Simulation summary

| formula | system | theory | remark | relative Gibbs energy of intermediate 3 (adduct, 25 °C, separated reactants = 0) [kJ/mol] | Gibbs free energy change from the separated reactants to the product complex at 25 °C [kJ/mol] |
|---|---|---|---|---|---|
| wet-etch step in which aqueous OH⁻ and N(CH₃)₄⁺ together break the Si-O bond of the SiO₂ model SiF₃-OSi(OH)₃ | 3 extra explicit H2O, [preassociated etchant] = 1 M, associative mechanism | ωB97M-V/SMD//B3LYP-D4 | this method missed its lab check | -43.6 | -90.5 |